Simulation summary

symmetric Σ5 [001] tilt grain boundary on the (310) plane of CsCl-type NiAl containing Mn in place of Ni, 3.86 solute atoms per nm² / DFT (LDA) / Mn impurity moment: 2.62 Bohr magnetons
Mn at the Σ5 [001] symmetric tilt grain boundary with (310) boundary plane in fcc Rh, substituting for Rh, 1.09 solute atoms per nm² / DFT-PBEsol / Mn impurity moment: 3.69 Bohr magnetons
Mn at the Σ7 (111) twist grain boundary in fcc Cu, substituting for Cu, 2.58 solute atoms per nm² / DFT (LDA) (remark: the solute changed the boundary's structure) / Mn impurity moment: 3.38 Bohr magnetons
Mn guest atoms at the symmetric (10$\bar{1}$1)[1$\bar{2}$10] tilt boundary of hcp Ru, substituting for Ru, 7.6 solute atoms per nm² / DFT (LDA) (remark: the functionals differ on the solute's moment) / Mn impurity moment: 0.00 Bohr magnetons
symmetric Σ5 [001] tilt grain boundary on the (310) plane of CsCl-type RuAl containing Mn in place of Al, 1.18 solute atoms per nm² / DFT-PBEsol / Mn impurity moment: 3.14 Bohr magnetons